{"formula": "CoRbF4", "sg": "P4/mbm, No. 127", "xc": "r2SCAN+U", "density [g/cm³]": 4.06, "energy above competing phases [meV/atom]": -33}
{"formula": "AlAuLu", "sg": "Pnma, No. 62", "xc": "r²SCAN", "computed band gap [eV]": 0.0}
{"formula": "SnBeF4", "sg": "P2/c, No. 13", "xc": "rev-vdW-DF2", "energy of formation [eV/atom]": -2.8}
{"formula": "CdTiB2O6", "sg": "R-3, No. 148", "xc": "r²SCAN", "net moment [μB/atom]": 0.0}
{"formula": "Hf3Co3SbTe3", "sg": "R3m, No. 160", "xc": "r2SCAN+rVV10", "largest atomic moment [μB]": 0.39, "magnetisation [T]": 0.00, "size of the spin polarisation at Fermi level [%]": 80}
{"formula": "Ba2HfSnO6", "sg": "I4/mmm", "xc": "r²SCAN", "density [g/cm³]": 7.74, "energy above competing phases [meV/atom]": -6, "cohesive energy [eV/atom]": 6.15}
{"formula": "BeCN2", "sg": "Cmc2_1, No. 36", "case": "no spin", "xc": "r²SCAN", "computed band gap [eV]": 1.3}
{"formula": "MoGaO3", "sg": "C2/m, No. 12", "xc": "r2SCAN+U+rVV10", "largest atomic moment [μB]": 1.71, "magnetisation [T]": 0.00, "lead of parallel spins over the best other order [meV per magnetic atom]": -68}